We ran transition-state theory on rev-vdW-DF2//r2SCAN+rVV10 (no better than guessing on published processes) on the initial uptake of tetrakis(tert-butoxo)hafnium with no inhibitor on clean Cu(111) vs. amorphous HfO2 with 6.7 OH/nm² (precursor partial pressure 10 Pa) (remark: this method missed its lab check on sticking probabilities; first steps on ideal surfaces, not a film's selectivity; one patch of a glass that a learned potential made; the limits are for a further step that takes 1 s or no time; this approach missed its lab check on selectivity) and found that its lower limit of log10 of the uptake rate on Cu(111) over that on HfO2 (250 °C) is -7.8, its lower limit of log10 of the uptake rate on Cu(111) over that on HfO2 (350 °C) is -9.4, its upper limit of log10 of the uptake rate on Cu(111) over that on HfO2 (250 °C) is -4.9 and its upper limit of log10 of the uptake rate on Cu(111) over that on HfO2 (350 °C) is -5.1.